monoclinic HfO<sub>2</sub> (P2<sub>1</sub>/c), complex formed by a scandium atom occupying a hafnium lattice site and a scandium atom occupying a hafnium lattice site, charge -1, spin 1/2, about C1 symmetry, nucleus: Sc with 7 O at 2.06 to 2.26 Å, part of the defect, 2.14 Å from the atom with the most spin by PBEsol on HSE06 geometries (remark: not checked against measurements; this charge is never the stable one) => quadrupole coupling eQVzz/h of ⁴⁵Sc -5.10 MHz
HfSiO4 (I41/amd), Sc on Hf's site, charge +1, spin 1, about C1 symmetry, nucleus: Sc with 8 O at 2.05 to 2.77 Å, part of the defect, 2.29 Å from the atom with the most spin by DD-PBE0 on HSE06 geometries (remark: not checked against measurements; a lower, rearranged state exists) => quadrupole coupling eQVzz/h of ⁴⁵Sc -17.6 MHz
monoclinic ZrO<sub>2</sub>, complex formed by a scandium atom occupying a zirconium lattice site and a scandium atom occupying a zirconium lattice site, charge -1, spin 1/2, about C1 symmetry, nucleus: Sc with 7 O at 2.06 to 2.35 Å, part of the defect, 2.19 Å from the atom with the most spin by DD-PBE0 on HSE06 geometries (remark: not checked against measurements; this charge is never the stable one) => quadrupole coupling eQVzz/h of ⁴⁵Sc -12.1 MHz
wurtzite AlN (P63mc), Li on Al's site next to Sc on Al's site, charge 0, spin 1, about Cs symmetry, nucleus: Sc with 5 N at 2.02 to 2.88 Å, part of the defect, 4.42 Å from the atom with the most spin by PBEsol on HSE06 geometries (remark: not checked against measurements) => quadrupole coupling eQVzz/h of ⁴⁵Sc -14.7 MHz